Within r2SCAN meta-GGA, AgCu₅Pd₄ (P4/mmm) is found to have a Pd-4d N(EF) per eV per Pd atom of 0.21, a Cu-3d N(EF) per eV per Cu atom of 0.15 and an Ag-4d N(EF) per eV per Ag atom of 0.030.

CmP₃O₉·3H₂O (P-6) was studied in r2SCAN meta-GGA, where its local magnetic moment on Cm equals 6.58 μB.

Within r2SCAN meta-GGA, Sr3AuZn (Pmmn) is found to have an imaginary part of the dielectric constant due to interband transitions at 0.5 eV of 78, an imaginary part of the dielectric constant due to interband transitions at 0.75 eV of 44, an imaginary part of the dielectric constant due to interband transitions at 1 eV of 32, an imaginary part of the dielectric constant due to interband transitions at 1.25 eV of 17, an imaginary part of the dielectric constant due to interband transitions at 1.5 eV of 11 and an imaginary part of the dielectric constant due to interband transitions at 2 eV of 5.2.

MgPtRh₂ (Imma) was studied in r2SCAN meta-GGA, where its L* (CIELAB colour) equals 88, its a* coordinate in CIELAB color space equals 1, its b* equals 7 and its colour coordinate C* (CIELAB) equals 7.